Simulation summary

- m-hafnium oxide, C–Mg defect pair (CO–MgHf), charge -2, on the O site with 3 Hf at 2.04 to 2.14 Å, atom: Mg with 6 O at 2.02 to 2.30 Å, part of the defect: DFT-r2SCAN Bader charge of Mg (ground state) 1.70 e